SevenNet-0 (machine-learned potential) predicts that the Au_Si defect in SiC₂N₄ (space group Pn3̄m, No. 224) (1 in every 8 substituted) has a substitution energy E_sub of 7.6 eV.
PBEsol gives the Hf_In defect in InBi (space group P4/nmm, No. 129) (1 in every 16 substituted) (remark: doubtful: it relaxed to a cell whose proportions differ from the given one's by over 8%) a substitution energy E_sub of 0.5 eV.
r2SCAN predicts that the Mn_Ti defect (site 1 of 3) in Ti₅Si (space group Cmmm, No. 65) (1 in every 30 substituted) has a substitution energy E_sub of 1.0 eV.
PBEsol gives the Ag_Pb defect (7-fold site) in Pb₃Zr₂TiO₉ (space group Cm, No. 8) (1 in every 9 substituted) a substitution energy E_sub of 3.6 eV.
BEEF-vdW gives the Ag_Cu defect in Ca₂LaCu (space group P4mm, No. 99) (1 in every 8 substituted) (remark: doubtful: it includes the strain energy of another functional's geometry) a substitution energy E_sub of -0.2 eV.
PET-OMat-S (machine-learned potential) gives the Nb_Zr defect (15-fold site) in Zr₃IrN (space group Cmcm, No. 63) (1 in every 18 substituted) a substitution energy E_sub of 0.9 eV.
PBEsol gives the Cl_I defect (site 2 of 3) in La₆Ge₃I₅ (space group P1̄, No. 2) (1 in every 10 substituted) a substitution energy E_sub of -0.8 eV.
r2SCAN+rVV10 predicts that the Si_Sb defect (4-fold site) in La₂Ni₄GeSb₃ (space group P4̄m2, No. 115) (1 in every 12 substituted) has a substitution energy E_sub of -0.3 eV.